Simulation summary

Q: What does rev-vdW-DF2//r2SCAN+rVV10 give for the reaction HF(g) → HF(surface, split or whole) on initially bare tetragonal SrTiO3(001), SrO-ended, after adsorbing 0.8 HF per nm² (1.21 nm² cell) (remark: not checked against measurements)?
A: The average reaction energy from zero to this coverage is -2.17 eV.

Task: estimate the r2SCAN+rVV10 result for the reaction 1/2 F2(g) → F(surface) on W(110) + 0.5 ML O (2×1, 3-fold hollow) + 14.2 F(ads) per nm² (A = 1.13 nm² per surface cell) (remark: this method missed its lab check; a rebuilt layer, which a real surface needn't reach).
Answer: average reaction energy from zero to this coverage -3.63 eV and average ΔE of reaction over the coverage range from 10.6 per nm² to the present coverage -3.28 eV